Computed values

1. GdHfB4 (P6/mmm, no. 191), (0001) surface plane: DFT (r2SCAN) r2SCAN molecular adsorption energy of N2 -0.94 eV
2. BiIn4Se3 (I4/mmm, no. 139), neutral missing In atom: r2SCAN+rVV10 net moment change per monovacancy (ΔM_vac) 0.00 Bohr magnetons